[GGA-PBEsol] SnGe2WO8 (space group Cmm2, No. 35): density of states within about 0.4 eV of the Fermi level = 0.236 states/eV per atom
[GGA-PBE] Zn2SnGeO6 (space group R3, No. 146): density = 6.235 g/cm³, mean distance to the nearest neighbour = 1.974 Å, lattice constant a = 5.227 Å, lattice constant c = 14.12 Å, mean distance from the Zn site to its 6 nearest neighbours = 2.196 Å
[r2SCAN meta-GGA] ordered Sn0.25Ge0.375Si0.375 (space group Cm, No. 8) (remark: doubtful: it includes the strain energy of another functional's geometry): formation energy = 0.12 eV per atom
[HSE06 hybrid DFT] ZnInAlO4 (space group Imma): theoretical band gap = 3.87 eV
[DFT-LDA] In2NP (space group P-6m2, No. 187) (remark: doubtful): density of states within about 0.2 eV of the Fermi level = 0.247 states/eV per atom
[PET-OMat-S (machine-learned potential)] cubic CaMnO3, under 5 GPa: volume = 10.6 Å³ per atom
[rev-vdW-DF2] ordered Sn0.5Ge0.5O (space group P4/nmm, No. 129): theoretical smallest direct gap = 0.866 eV
[PET-MAD-S 1.6 (machine-learned potential)] InGaAs2 (space group P3m1), at 6 GPa: volume = 23.6 Å³ per atom